Simulation summary

When WAl5 in P6322 is calculated with LAK (remark: not checked against measurements), the ρ₀λ product along a (constant mean free path approximation) is 22.5 ×10⁻¹⁶ Ω m², the c-axis ρ₀λ figure of merit in the constant-mean-free-path approximation is 28.7 ×10⁻¹⁶ Ω m² and the (ρ₀λ)_avg, average over transport directions, constant mean free path is 24.2 ×10⁻¹⁶ Ω m².
We ran HISS on an O vacancy near the interface of amorphous Al2O3 on amorphous In3GaZn2O8 (1.4 Å into the amorphous Al2O3 from interface 2, at a site bonded to 3 Al) (remark: one site in one model; one charge is only metastable; a nearby site is lower; a lower state of another sort isn't counted; includes a wider rearrangement of the stack; not converged with the cell's size; a lower structure may be missing; the same calculation in HSE06 missed its lab check) and found that its thermodynamic charge-state transition energy (+2/+1) measured from the valence band top of amorphous In3GaZn2O8 is 4.41 eV.
We ran rev-vdW-DF2 on the reaction cyclo[CCCHCHCHCH]* → CCHCHCHCHC* on Ru(10-15) (remark: this method missed its lab check) and found that its reaction barrier measured from the adsorbed reactant is 0.61 eV.
We ran transition-state theory on HSE06-D3(BJ)//r2SCAN+rVV10 on H2 adsorbed on a full inhibitor layer of CF3COOH (bound by CF3COOH + OH* → C2O2F3* + H2O; 0.7 per nm²) on SiOCH, modeled as methylated amorphous SiO2 with 2.8 Si-CH3 and 1.4 OH per nm² (in-plane cell area 1.45 nm², pressure of the gas 10 Pa) (remark: r2SCAN+rVV10 missed its lab check on layers' densities and losses; one patch of a glass that a learned potential made; the slab may have a lower form) and found that its lg θeq for molecular adsorption at 250 °C, with no reactions considered is -6.6.
When Rh2B in Pnma (r2SCAN structure, axes b < a < c) is calculated with PBEsol, the ρ₀λ product along a (constant mean free path approximation) is 11.6 ×10⁻¹⁶ Ω m², the resistivity–mean free path product for transport along b, constant-λ approximation is 11.4 ×10⁻¹⁶ Ω m², the c-axis ρ₀λ figure of merit in the constant-mean-free-path approximation is 15.3 ×10⁻¹⁶ Ω m² and the resistivity scaling figure of merit ρλ (constant-λ approximation, from orientation-averaged σ) is 12.5 ×10⁻¹⁶ Ω m².
We ran r2SCAN+rVV10//rev-vdW-DF2 on CCH2CHCCCH2CHC adsorbed on Ir(111) (remark: the same calculation in rev-vdW-DF2 missed its lab check) and found that its formation energy ΔEf with respect to gaseous CH4 and H2 is 7.59 eV.
We ran LAK on r2SCAN geometries on an O atom (bonded to 3 In and 1 Ga at 1.91 to 2.29 Å) in a-In-Ga-O (cation ratio In:Ga = 3:1) (pristine, quenched model 4) (remark: such values missed their lab check; a learned potential made the glass; the sign means little, as η is near 1) and found that its nuclear quadrupole coupling constant C_Q of ¹⁷O is -1.73 MHz.
When the aqueous reaction HF + SiH(OH)(AsH2)(SiH3) → SiF(OH)(AsH2)(SiH3) + H2 (undissociated molecules at 1 mol/L in pure water, no explicit solvent) is calculated with r2SCAN-D4/SMD//B3LYP-D4 (remark: checked against only a few measurements; the continuum hydrates HF too weakly), the ΔG at 25 °C is -119.3 kJ mol⁻¹.
When a Ga atom (bonded to 5 O at 1.87 to 2.13 Å) (the lower in coupling of 2 such) in amorphous InGaZnO4 quenched at 3 K/ps (pristine, quenched model 3) is calculated with r2SCAN (remark: such values missed their lab check; a learned potential made the glass), the quadrupole interaction constant C_Q of the ⁷¹Ga nucleus is -15.6 MHz and the quadrupolar asymmetry parameter ηQ is 0.48.
When the band of the Ge-Si stretch of Si bonded to three Cl and Ge (mixed with the skeletal bend at Si bonded to three Cl and Ge; symmetric Si-Cl stretch of Cl bonded to Si; one mode per cell) at the reacting site after the step SiCl2(g) + Cl* → SiCl3* (at a surface Ge atom next to Ge) on Cl-terminated Si(001)-(2×1) (cell area 2.4 nm²) is calculated with rev-vdW-DF2 (remark: the product may have lower forms), the avg. bond length (stretching bonds) is 2.403 Å.
When the gas-phase dissociative electron attachment e⁻ + BMe2(OAc) → BMe(OAc) + CH3⁻ is calculated with B2GP-PLYP-D3(BJ)//ωB97X-D3(BJ) (remark: not checked against measurements), the thermodynamic threshold energy at 0 K is 3.47 eV.
We ran PBEsol with spin-orbit coupling on a single NbOCl2 sheet adopting the NbOI2 crystal structure (at -2% strain along the halogen-bridged axis with the other axis held, relaxed from a polar start) (remark: not checked against measurements) and found that its vacuum-aligned VBM at S (upper-side vacuum) is -5.866 eV and its E_CBM at Y w.r.t. the vacuum above the top surface is -5.142 eV.